DFT results

We ran r2SCAN+rVV10 on polar orthorhombic (Pca21) Hf0.5Zr0.5O2 with Ho on 18.8% of the cation sites and compensating vacancies on 4.69% of the O sites (stress-free, one quasi-random Hf13Zr13Ho6O61 cell, single domain, axis 1 the long one and 3 along the polarization as counted from fluorite) (remark: the polar phase is strongly distorted; a more distorted form of the stress-free polar phase is lower) and found that its clamped-ion elastic constant C33 is 425 GPa.